Simulation summary

At the binary-encounter-Bethe (BEB) theory on Hartree-Fock orbitals with an ωB97M-V threshold level, gaseous TaF5(NCMe) (name: (acetonitrile)pentafluorotantalum) (remark: not checked against measurements; its ionization threshold is unsure; Hartree-Fock's electronic state may differ from DFT's) shows a 15 eV total electron ionisation (EI) cross-section of 0.165 Å², a 20 eV total electron ionisation (EI) cross-section of 1.47 Å², a 30 eV total electron ionisation (EI) cross-section of 5.66 Å², a 50 eV total electron ionisation (EI) cross-section of 10.2 Å², a 70 eV total electron ionisation (EI) cross-section of 12.2 Å² and a 100 eV total electron ionisation (EI) cross-section of 13.0 Å². According to binary-encounter-Bethe (BEB) theory on Hartree-Fock orbitals with an ωB97M-V threshold, gaseous SnF3Cl (name: chlorotrifluorotin) (remark: not checked against measurements) has a 15 eV total electron ionisation (EI) cross-section of 0.271 Å², a 20 eV total electron ionisation (EI) cross-section of 1.45 Å², a 30 eV total electron ionisation (EI) cross-section of 4.15 Å², a 50 eV total electron ionisation (EI) cross-section of 6.85 Å², a 70 eV total electron ionisation (EI) cross-section of 7.83 Å² and a 100 eV total electron ionisation (EI) cross-section of 8.13 Å². According to binary-encounter-Bethe (BEB) theory on Hartree-Fock orbitals with an ωB97M-V threshold, gaseous BOF (name: fluorooxoboron) (remark: not checked against measurements) has a 15 eV total electron ionisation (EI) cross-section of 0.153 Å², a 20 eV total electron ionisation (EI) cross-section of 0.680 Å², a 30 eV total electron ionisation (EI) cross-section of 1.82 Å², a 50 eV total electron ionisation (EI) cross-section of 3.06 Å², a 70 eV total electron ionisation (EI) cross-section of 3.56 Å² and a 100 eV total electron ionisation (EI) cross-section of 3.76 Å². At the binary-encounter-Bethe (BEB) theory on Hartree-Fock orbitals with an ωB97M-V threshold level, gaseous SiF3(NCO) (name: trifluoro(isocyanato)silane) (remark: not checked against measurements) shows a 15 eV total electron ionisation (EI) cross-section of 0.216 Å², a 20 eV total electron ionisation (EI) cross-section of 0.880 Å², a 30 eV total electron ionisation (EI) cross-section of 3.43 Å², a 50 eV total electron ionisation (EI) cross-section of 6.41 Å², a 70 eV total electron ionisation (EI) cross-section of 7.71 Å² and a 100 eV total electron ionisation (EI) cross-section of 8.31 Å².